| Compound | Space group | System | Method | Remark | Result |
|---|---|---|---|---|---|
| Al1 Pt1 | #198 | self-supporting film (orientation (100), thickness 1.46 nm), 12 atomic layers thick, both Al/Pt surface layers 0.92 Å above the subsurface Al/Pt layer as cut | PBEsol on rescaled r²SCAN geometries | this method missed its lab check on elements' work functions | workfunction ϕ 4.53 eV |
| C6H6 on Si-terminated t-WSi2(112) | - | A = 1.24 nm² | rev-vdW-DF2 | - | Φ at 0.8 adsorbates per nm² 4.27 eV; average Bader charge per adsorbate at a coverage of 0.8 nm⁻² -1.01 e; Φ at 1.6 adsorbates per nm² 4.16 eV; average Bader charge per adsorbate at a coverage of 1.6 nm⁻² -1.02 e |
| initially bare Ru(0001), after adsorbing 5.3 N per nm² | - | 0.76 nm² cell | rev-vdW-DF2//r²SCAN+rVV10 | r2SCAN+rVV10 missed its lab check on level shifts | vacuum level relative to the Fermi level 5.64 eV; ΔWF vs. unmodified surface 0.41 eV |
| Re adatom on freestanding N-doped divacancy graphene with 4 N atoms substituted at the vacancy edge | - | adsorption site, 70-atom periodic sheet | r²SCAN+rVV10 | - | WF, atom side 4.08 eV |